Simulation summary

monoclinic C6H10Br2N2Pt in P2_1/c, No. 14 by rVV10 -> directionally averaged hole effective mass (harmonic mean) 4.662 m0
orthorhombic MgSn3Zn2O6 in Cmm2, No. 35 by r²SCAN+D3(BJ) -> directionally averaged hole effective mass (harmonic mean) 0.720 m0
scheelite YNbO4, -2% isotropic strain within the (001) plane by mBJ (remark: doubtful) -> directionally averaged hole effective mass (harmonic mean) 2.376 m0
rhombohedral KHBr2 in R-3m, No. 166 by HSE06 -> directionally averaged hole effective mass (harmonic mean) 1.480 m0
monoclinic C6H8N8O8 in C2/m, No. 12, under an applied pressure of 1.5 GPa by r²SCAN+D3(BJ) -> directionally averaged hole effective mass (harmonic mean) 1.158 m0
rhombohedral Mg3CdZn3O7 in R3m, No. 160, +2.4% isotropic strain within the (0001) plane by r2SCAN -> directionally averaged hole effective mass (harmonic mean) 0.786 m0, energy relative to the unstrained structure 10.05 meV atom⁻¹, mean in-plane stress (negative in compression) 5.380 GPa
triclinic C6H6Br2N2O in P-1, No. 2 by LDA (remark: doubtful) -> directionally averaged hole effective mass (harmonic mean) 4.430 m0
orpiment (As2S3) in P21/c, -3.6% uniaxial strain along [001] by rev-vdW-DF2 -> directionally averaged hole effective mass (harmonic mean) 0.824 m0, energy relative to the unstrained structure 8.526 meV atom⁻¹, stress along the uniaxial loading direction (positive for tension) -3.204 GPa
NaC9H7O7 in P-1 by PBEsol (remark: doubtful) -> directionally averaged hole effective mass (harmonic mean) 2.529 m0
triclinic C10H8Cl2CuI2N2 in P-1, No. 2, [100] axis strained uniaxially by +1.5% by HSEsol -> directionally averaged hole effective mass (harmonic mean) 1.550 m0, largest local magnetic moment (spin contribution) 0.658 Bohr magnetons
cubic Fr2KGaCl6 in Fm-3m, No. 225 by PBEsol (remark: doubtful) -> directionally averaged hole effective mass (harmonic mean) 2.324 m0
tetragonal K2CdTiO4 in I-4, No. 82, applied [001]–[110] shear of +2.25% by vdW-DF-C09 (remark: doubtful) -> directionally averaged hole effective mass (harmonic mean) 5.451 m0
NiAs-type MgTe by LDA -> directionally averaged hole effective mass (harmonic mean) 0.283 m0
monoclinic Hf2Zr2S5Se3 in Pm, No. 6, applied [100]–[010] shear of +1.5% by r²SCAN+D3(BJ) -> directionally averaged hole effective mass (harmonic mean) 0.306 m0, energy relative to the unstrained structure 0.914 meV atom⁻¹, shear stress σs 0.829 GPa
CdI2-type SiS2, under an applied pressure of 2 GPa by LDA -> directionally averaged hole effective mass (harmonic mean) 0.513 m0
CO2 in Pa-3, +3% uniaxial strain along [110] by rev-vdW-DF2 (remark: doubtful) -> directionally averaged hole effective mass (harmonic mean) 4.428 m0
Se2S in P1, -3.6% biaxial strain in the (001) plane, other dimensions held by TASK -> directionally averaged hole effective mass (harmonic mean) 1.521 m0
tetragonal SnZrO3 in P4mm, No. 99, [110] axis strained uniaxially by -1% by r2SCAN -> directionally averaged hole effective mass (harmonic mean) 0.535 m0
rhombohedral CsBiSSe in R3m, No. 160, -1.6% isotropic strain within the (0001) plane by r2SCAN (remark: doubtful) -> directionally averaged hole effective mass (harmonic mean) 0.695 m0
SnHgS2 in P3m1 by SCAN -> directionally averaged hole effective mass (harmonic mean) 0.590 m0
hexagonal ordered Ge0.75Si0.25C in P-6m2, No. 187, +2% [11-20] uniaxial strain, lateral dimensions fixed by r²SCAN+rVV10 -> directionally averaged hole effective mass (harmonic mean) 0.642 m0, energy relative to the unstrained structure 8.849 meV atom⁻¹, stress along the uniaxial loading direction (positive for tension) 9.364 GPa
triclinic C6H4ClN3 in P-1, No. 2, under an applied pressure of 1 GPa by optPBE-vdW (remark: doubtful) -> directionally averaged hole effective mass (harmonic mean) 3.928 m0
rhombohedral Mg3Ga2O6 in R3m, No. 160 by optPBE-vdW -> directionally averaged hole effective mass (harmonic mean) 2.671 m0
monoclinic Sc4S2TeSeCl4 in Cm, No. 8 by r²SCAN+D3(BJ) -> directionally averaged hole effective mass (harmonic mean) 0.671 m0
rhombohedral Pb3CdS4 in R-3m, No. 166, using the Pb3CdSe4 cell parameters by PBEsol -> directionally averaged hole effective mass (harmonic mean) 0.334 m0, elastic stiffness coefficient c11 42.06 GPa, elastic stiffness coefficient c12 51.38 GPa, elastic stiffness coefficient c13 24.60 GPa, elastic stiffness coefficient c33 68.41 GPa
alpha-WCl6, applied [1-100]–[11-20] shear of +4.5% by HSE06+D3 (remark: doubtful) -> directionally averaged hole effective mass (harmonic mean) 3.454 m0
wolframite InTaO4 in P2/c, No. 13, +2% (010) biaxial strain, out-of-plane dimension fixed by mBJ (remark: doubtful) -> directionally averaged hole effective mass (harmonic mean) 2.512 m0
tetragonal ordered AlAs0.75Sb0.25 in I-42m, No. 121 by r²SCAN+rVV10 -> directionally averaged hole effective mass (harmonic mean) 0.246 m0, median of the optical transition energies 4.541 eV
Li2TaNbO6 in R3 by PBEsol -> directionally averaged hole effective mass (harmonic mean) 2.033 m0
trigonal Ca2HgO3 in P-3m1, No. 164 by LDA (remark: doubtful) -> directionally averaged hole effective mass (harmonic mean) 0.764 m0
orthorhombic Nb2SbO7F in Cmmm, No. 65, +1.5% isotropic strain within the (001) plane by HSE06 (remark: doubtful) -> directionally averaged hole effective mass (harmonic mean) 2.163 m0
orthorhombic CTe2 in Pbcn, No. 60, under an applied pressure of 0.5 GPa by rVV10 (remark: doubtful) -> directionally averaged hole effective mass (harmonic mean) 0.253 m0